DFT results

crystal, space group, functional, net spin moment [μ_B/atom]
hafnium titanium oxide HfTi₃O₅, Pm, r2SCAN+U, 0.00